1. diamond-cubic Ge in Fd-3m, cubic, vacancy-gallium pair (V_Ge–Ga_Ge), at the measured lattice, charge -2, spin 1/2, about Cs symmetry, nucleus: Ge with 4 Ge at 2.45 to 2.48 Å, 4.29 Å from the atom with the most spin, mean of 2 alike: hybrid DFT (HSE06) (remark: probably depends on the cell's size; sensitive to the k-mesh; the isotropic part lacks core polarization) ⁷³Ge Fermi contact hyperfine interaction -4.41 MHz, uniaxial part (A∥ − A_iso)/2 of the Ge-73 hyperfine tensor -1.25 MHz